Calculated properties

monoclinic NaRb2Br3 (space group C2/c, #15) by r2SCAN+rVV10 => energy separation ΔE to the next valence band 0.01 eV
BiMgS2Br (space group C2/m) by r²SCAN => ⟨q_Bader⟩(Bi) 1.37 e, ⟨q_Bader⟩(Mg) 1.71 e, ⟨q_Bader⟩(S) -1.13 e, ⟨q_Bader⟩(Br) -0.81 e
HfNi5Ge (space group P4/mmm) by r²SCAN (remark: metallic, and in good metals electrons carry most of the heat) => bulk-to-shear modulus ratio 2.62, compressional wave velocity 5.23 km s⁻¹, speed of sound (transverse waves) 2.63 km s⁻¹, mean sound velocity v_m 2.95 km s⁻¹, Debye temperature T_D 375 K, κ_L,min 1.1 W/m-K
MgZrNi2Sb2 (space group I-42d) by r²SCAN => Zr quadrupolar coupling magnitude 0.797 MHz, maximum zirconium nuclear quadrupole resonance (NQR) frequency 0.239 MHz, EFG V_zz (Ni) 2.12 ×10²¹ V/m², η of the EFG at Ni 0.27, Ni quadrupolar coupling magnitude 8.30 MHz, maximum nickel nuclear quadrupole resonance (NQR) frequency 4.20 MHz